Relaxed structures from a DFT study of the gas-phase silylation Co(tmeda)Cl2 + SiHCl3 → Co(SiCl3)(tmeda)Cl + HCl; tmeda: tetramethylethylenediamine

They can include metastable forms and fragments. Learned potentials proposed many of the starting structures.

The reactants' complex (6 C, 5 Cl, 1 Co, 17 H, 2 N and 1 Si atoms, quartet), relaxed in ωB97X-D3(BJ):
32
pbc="F F F"
Co -0.143 -1.03 0.09
C -2.251 1.108 -0.151
H -2.551 2.153 -0.348
H -2.623 0.45 -0.947
H -2.695 0.78 0.797
N -0.785 0.994 -0.062
C -0.293 1.773 1.089
H 0.795 1.675 1.183
H -0.565 2.839 0.979
H -0.736 1.375 2.01
C -0.156 1.448 -1.322
H -0.111 2.552 -1.357
H -0.799 1.123 -2.151
C 1.242 0.864 -1.492
H 1.88 1.169 -0.65
H 1.705 1.257 -2.417
N 1.207 -0.612 -1.509
C 2.55 -1.165 -1.268
H 2.487 -2.261 -1.239
H 3.249 -0.863 -2.07
H 2.921 -0.821 -0.295
C 0.683 -1.13 -2.785
H -0.339 -0.773 -2.959
H 0.633 -2.224 -2.734
H 1.334 -0.823 -3.625
Cl -1.729 -2.33 -0.737
Cl 1.195 -1.22 1.866
Cl -0.332 0.496 4.755
Si -1.108 -1.347 4.387
H -0.068 -2.366 4.28
Cl -2.276 -1.277 2.725
Cl -2.32 -1.816 5.959
